With r²SCAN, we obtain for CaZn2GaGe (Imm2) a Re εr at 633 nm wavelength of 8.9 and an optical dielectric constant (imaginary part, 633 nm) of 23.
Calculations on Zn3Fe2(SeO3)6 (P2_1/c) with r2SCAN+U yield a Curie-Weiss temperature θCW of -75 K.
Calculations on Hf4GeP7 (Pm) with r²SCAN yield a density of states at the Fermi level with spin-orbit coupling of 0.15 per eV per atom.
With r²SCAN, we obtain for Sr2CaBiO6 (C2/m) an absolute value of the nuclear quadrupole coupling constant of calcium of 1.23 MHz, a maximum calcium nuclear quadrupole resonance (NQR) frequency of 0.249 MHz, an electric field gradient (EFG) Vzz at bismuth nuclei of 8.24 ×10²¹ V/m², a Bi quadrupolar asymmetry parameter ηQ of 0.58, an absolute value of the nuclear quadrupole coupling constant of bismuth of 84.1 MHz and a maximum bismuth nuclear quadrupole resonance (NQR) frequency of 13.6 MHz.
Calculations on FeRu5 (Amm2) with r²SCAN yield a partial DOS of Fe 3d states at EF per eV and Fe atom of 0.60 and a partial DOS of Ru 4d states at EF per eV and Ru atom of 0.70.
Measurements on PbS (Fm-3m) find a C11 of 126.1 GPa (rock salt, 300 K), a C12 of 29.8 GPa (cubic) and a C44 of 25 GPa (galena, single crystal, 298 K). Calculations on galena (lead sulfide) (Fm-3m) with r2SCAN+rVV10 yield an elastic stiffness C11 of 149 GPa, an elastic stiffness C12 of 16.7 GPa and an elastic stiffness C44 of 20.0 GPa.
Calculations on Y4RhCl5 (C2/m) with r2SCAN+rVV10 yield an E_f of -1.97 eV atom⁻¹.
Calculations on Na2SrBiF8 (Pmmm) with r²SCAN yield an E_f of -2.96 eV atom⁻¹.
With r²SCAN, we obtain for Y6Mg23Zn (Fm-3m) a Drude plasma frequency of 2.63 eV, a vF,rms of 3.34 ×10⁵ m/s and a ρ0 × λ of 25.8 ×10⁻¹⁶ Ω m².
Calculations on Fe6RhIr5 (Cmmm) with r²SCAN yield a bandgap calculated with spin–orbit coupling (SOC) of 0.00 eV.
With r²SCAN, we obtain for Fe2Co5 (C2/m) a smallest cobalt–cobalt separation d_min of 2.42 Å and a dNN(Fe–Co) of 2.43 Å.
Calculations on Zr2Ga3 (Fdd2) with r²SCAN yield a ⟨q_Bader⟩(Zr) of 1.26 e and a ⟨q_Bader⟩(Ga) of -0.84 e.
Calculations on Ba2V2O7 (C2/m) with r²SCAN yield a density of 4.02 g/cm^3.
Calculations on SrNi4Ge4 (I4/m) with r²SCAN yield an average imaginary part of the interband relative permittivity (800–2500 nm) of 17.
With r²SCAN, we obtain for MgZr3Al (Cmcm) a ⟨q_Bader⟩(Mg) of 1.32 e, a ⟨q_Bader⟩(Zr) of 0.03 e and a ⟨q_Bader⟩(Al) of -1.41 e.
With r2SCAN+rVV10, we obtain for AgBCl4 (P-42c) a theoretical smallest valence-to-conduction band separation at the same k-point of 4.39 eV.
With HSE, we obtain for Tl4Nd3DyS8 (R-3m) (remark: 4f levels left out) a bandgap calculated with spin–orbit coupling (SOC) of 2.05 eV.
Calculations on Cs2CuPdO4 (Amm2) with r2SCAN+U yield a partial DOS of Cu 3d states at EF per eV and Cu atom of 0.12, a partial DOS of Pd 4d states at EF per eV and Pd atom of 2.00 and a partial DOS of O 2p states at EF per eV and O atom of 0.76.
Calculations on Na2TlLaBr6 (R3) with r2SCAN+rVV10 yield a theoretical minimum vertical band gap in the presence of SOC of 3.66 eV.
Calculations on ordered Pd7In0.5Ga0.5 (P4/mmm) with r²SCAN yield a V/N of 15.1 A^3/atom.
With r²SCAN, we obtain for Y6PtAu5 (Immm) a width of the hyperbolic region of 0.00 eV and an average imaginary part of the interband relative permittivity (800–2500 nm) of 26.
With r²SCAN, we obtain for Eu2TiSbO7 (Ima2) a density of states at the Fermi level with spin-orbit coupling of 0.70 per eV per atom.
With r²SCAN, we obtain for ZrTiTaNb (F-43m) a density of states at the Fermi level of 1.25 per eV per atom.
Calculations on NaCaBiO3 (C2/c) with r2SCAN shifted to the HSE06 gap + SOC yield a theoretical E_onset − Eg of 0.01 eV, a direct absorption edge (α = 10 μm⁻¹) of 2.66 eV, a direct absorption coefficient at 589 nm of 0.00 per μm and a theoretical maximum power conversion efficiency of a 0.5 μm thick solar cell from direct absorption of 14.5 %.